Calculated properties

crystal & case & theory & remark & harmonic wavenumber [1/cm] \\
\hline
α-cristobalite SiO$_2$(101) slab bearing 4.9 single silanols (≡Si-OH) per square nanometer of surface & band of the O-H stretch of OH bonded to Hf (the 3rd highest in wavenumber of 3 such; one mode per cell) at the reacting site after the step O-HfCl(OH)2* + H2O → O-Hf(OH)3* + HCl (earlier: HfCl4 binds at O-H and loses Cl as HCl, then H2O replaces the grafted group's Cl with OH, releasing HCl (twice)), slab model with a cell area of 1.6 nm² & GGA-PBEsol & such values missed their lab check in r2SCAN+rVV10; the product may have lower forms & 3708 \\